Simulation summary

Y3NiSn5 (P-62m), (10-10) surface, 13.3 Å film by DFT (LDA) → E_vac − EF 3.55 eV
LaYPdCu (F-43m), (110)-oriented surface, slab thickness = 7.5 Å by DFT-r2SCAN → E_vac − EF 2.97 eV
Ca2Pd (P-62m), (10-10)-oriented surface, slab thickness = 13.6 Å by DFT-PBEsol → E_vac − EF 2.62 eV
LaRhGeO (P4/nmm), (101) surface, 11.1 Å film by DFT-PBEsol → E_vac − EF 2.74 eV
W7Cr6 (R-3m), (10-11)-oriented surface, slab thickness = 12.4 Å by DFT-PBEsol → E_vac − EF 4.55 eV
TaVWSi6 (Fmm2), (010) surface, 4.0 Å film by DFT-PBEsol → E_vac − EF 4.40 eV
Hf2S (P63/mmc), (10-11)-oriented surface, slab thickness = 8.4 Å by DFT-PBEsol → E_vac − EF 4.14 eV
Ru2CuO6 (P42/mnm), (100)-oriented surface, slab thickness = 4.5 Å by BEEF-vdW → E_vac − EF 6.55 eV